DFT results

We ran r2SCAN+D3 on amorphous S45Ge36As19 (remark: a learned potential made the glass) and found that its formation energy is -0.142 eV/atom.
When amorphous Zn59Si28Ga13 oxide is calculated with r2SCAN with HSE06's shift (remark: a learned potential made the glass), the refractive index at 633 nm is 1.781.
When amorphous Te59Ge22Si19 is calculated with a learned potential, the density is 4.671 g/cm³, the number density is 29.12 atoms/nm³ and the mean coordination is 2.846.
We ran r2SCAN+rVV10 on amorphous Hf69Ta31 oxide (remark: a learned potential made the glass) and found that its density is 9.126 g/cm³, its Young's modulus is 140 GPa, its mean coordination of the cations is 6.39, its mean bond length is 2.073 Å and its formation energy is -3.50 eV/atom.
We ran r2SCAN on amorphous B2O3-La2O3-SiO2 (molar ratio 52.3:34.6:13.1) (remark: a learned potential made the glass) and found that its static dielectric constant is 11.7.
When amorphous HfO2-La2O3-Al2O3 (molar ratio 60.1:27.3:12.6) is calculated with r2SCAN with HSE06's shift (remark: a learned potential made the glass), the theoretical Tauc gap is 5.60 eV and the refractive index at 633 nm is 2.006.
When amorphous Fe83B12Co5 is calculated with r2SCAN (remark: a learned potential made the glass), the density is 7.503 g/cm³, the mean coordination is 12.3, the mean bond length is 2.516 Å and the formation energy is 0.0727 eV/atom.
When amorphous ZrO2-doped SiO2 (12 mol% ZrO2) is calculated with r2SCAN+rVV10 (remark: a learned potential made the glass), the density is 2.443 g/cm³, the Young's modulus is 58.4 GPa, the mean coordination of the cations is 4.09, the mean bond length is 1.672 Å and the formation energy is -3.02 eV/atom.
We ran r2SCAN on Co61Fe27Hf12 glass (remark: a learned potential made the glass) and found that its density is 9.711 g/cm³, its mean coordination is 12.7, its mean bond length is 2.609 Å and its formation energy is -0.0219 eV/atom.
When amorphous SiO2-P2O5-K2O (molar ratio 71:19.4:9.7) is calculated with r2SCAN+rVV10 (remark: a learned potential made the glass), the density is 2.275 g/cm³, the Young's modulus is 44.1 GPa, the mean coordination of the cations is 4.39, the mean bond length is 1.859 Å and the formation energy is -2.70 eV/atom.
We ran r2SCAN+rVV10 on amorphous P5Te52Se43 (remark: a learned potential made the glass) and found that its density is 5.056 g/cm³, its Young's modulus is 17.0 GPa, its mean coordination is 2.17, its mean bond length is 2.599 Å and its formation energy is 0.0935 eV/atom.
When amorphous PbO-BaO-Bi2O3 (molar ratio 51.3:46.2:2.6) is calculated with r2SCAN (remark: a learned potential made the glass), the static dielectric constant is 14.8.
When amorphous Si oxide is calculated with r2SCAN (remark: a learned potential made the glass), the theoretical gap with tail states is 6.02 eV.
When amorphous SiO2-B2O3-ZrO2 (molar ratio 67:13.6:19.3) is calculated with r2SCAN (remark: a learned potential made the glass), the static dielectric constant is 5.70.
We ran r2SCAN+D3 on amorphous S64.5Sb24Ge11.5 (remark: a learned potential made the glass) and found that its formation energy is -0.227 eV/atom.
When amorphous S39Te34Ge20As7 is calculated with r2SCAN with HSE06's shift (remark: a learned potential made the glass), the refractive index at 1550 nm is 2.878.
When amorphous SiO2-Al2O3-Li2O-B2O3 (molar ratio 63:14.4:14.4:8.2) is calculated with r2SCAN+rVV10 (remark: a learned potential made the glass), the density is 2.313 g/cm³, the Young's modulus is 65.4 GPa, the mean coordination of the cations is 3.91, the mean bond length is 1.713 Å and the formation energy is -2.90 eV/atom.
We ran r2SCAN on amorphous ZnO-WO3-In2O3 (molar ratio 71:21.5:7.5) (remark: a learned potential made the glass) and found that its static dielectric constant is 17.0.
We ran r2SCAN+rVV10 on amorphous SiO2-B2O3-Al2O3-CaO (molar ratio 77.5:11:4.6:6.9) (remark: a learned potential made the glass) and found that its density is 2.346 g/cm³, its Young's modulus is 64.7 GPa, its mean coordination of the cations is 3.94, its mean bond length is 1.668 Å and its formation energy is -2.93 eV/atom.
When amorphous Nb2O5-ZrO2-HfO2 (molar ratio 33.3:60:6.7) is calculated with r2SCAN (remark: a learned potential made the glass), the static dielectric constant is 23.3.
When Ca70Cu10Mg20 glass is calculated with r2SCAN (remark: a learned potential made the glass), the density is 1.842 g/cm³, the mean coordination is 12.1, the mean bond length is 3.664 Å and the formation energy is 0.0212 eV/atom.
When amorphous Y2O3-SiO2-B2O3-Al2O3 (molar ratio 28.8:56.1:9.4:5.8) is calculated with r2SCAN with HSE06's shift (remark: a learned potential made the glass), the theoretical Tauc gap is 6.30 eV and the refractive index at 633 nm is 1.720.
We ran r2SCAN with HSE06's shift on amorphous SiO2-Ga2O3-ZnO-WO3 (molar ratio 34.5:14.9:28.7:21.8) (remark: a learned potential made the glass) and found that its theoretical Tauc gap is 4.47 eV and its refractive index at 633 nm is 1.749.
When amorphous Si0.56Sr0.28Ba0.16O0.65N0.6 is calculated with r2SCAN with HSE06's shift (remark: a learned potential made the glass), the theoretical Tauc gap is 4.00 eV and the refractive index at 633 nm is 1.851.